Computed values

DFT (PBEsol) predicts that HfVO4 [Pc] has a density of states N(E) averaged over approximately EF ± 0.4 eV of 0.352 states/eV per atom and a DOS spin polarization near EF of 97.43 %. DFT (PBEsol) predicts that ordered Mg0.4Zn0.6O [Cm, no. 8] (-1.2% biaxial strain in the (001) plane) has a strain-induced change in total energy of 1.643 meV/atom and an average in-plane stress (tensile positive) of -1.722 GPa. DFT (PBE) predicts that Sn6Ge3Si [R3m] (+1.6% biaxial strain in the (0001) plane) has a density of states N(E) averaged over approximately EF ± 0.2 eV of 0.150 states/eV per atom, a strain-induced change in total energy of 4.196 meV/atom and an average in-plane stress (tensile positive) of 1.375 GPa. DFT (r2SCAN) predicts that Mo3N6Nb2Zr [P3m1, no. 156] has a density of states N(E) averaged over approximately EF ± 0.4 eV of 0.375 states/eV per atom. DFT (PBE) gives ZrNbO4 [R-3m] (-2.25% uniaxial strain along [11-20]) a theoretical band gap Eg of 0.0 eV. DFT (PBEsol) gives GdO3Y [P3m1, no. 156] (-2% uniaxial strain along [1-100]) a largest atomic spin magnetic moment of 6.774 μB, a strain-induced change in total energy of 1.798 meV/atom and a longitudinal stress in uniaxial tension (+) or compression (−) of -2.052 GPa. DFT (PBEsol) gives F6In2MoRb [Fm-3m, no. 225] a theoretical band gap Eg of 0.0 eV. SevenNet-0 (machine-learned potential) gives rock-salt CV a formation energy per atom of -0.5 eV atom⁻¹. Measurements on CV (Fm-3m) find a formation enthalpy of -0.5229 eV/atom (298 K).